{"compound": "Ba2Mg2GeN4", "space_group": "Ibam", "system": "temperature: 300, bands: hse06, carriers: electrons, doping: 19", "method": "AMSET (r2SCAN's bands fitted to HSE06's, with spin-orbit coupling)", "Seebeck coefficient calculated with AMSET at 300 K and an electron concentration of 10¹⁹ cm⁻³ [μV K⁻¹]": -254, "AMSET power factor at 300 K and optimal electron doping [μW/(cm K²)]": 13.9, "peak dimensionless figure of merit for electron carriers at 300 K with an assumed phonon thermal conductivity κph": 0.23}
{"compound": "platinum(II) iodide (PtI2)", "space_group": "C2/m", "system": "temperature: 300, carriers: electrons, doping: 19", "method": "AMSET in r2SCAN with spin-orbit coupling", "Seebeck coefficient calculated with AMSET at 300 K and an electron concentration of 10¹⁹ cm⁻³ [μV K⁻¹]": -328}
{"compound": "Ga9As7S2Cl2", "space_group": "Imm2", "system": "temperature: 300, bands: hse06, carriers: electrons, doping: 19", "method": "AMSET (r2SCAN's bands fitted to HSE06's, with spin-orbit coupling)", "Seebeck coefficient calculated with AMSET at 300 K and an electron concentration of 10¹⁹ cm⁻³ [μV K⁻¹]": -109}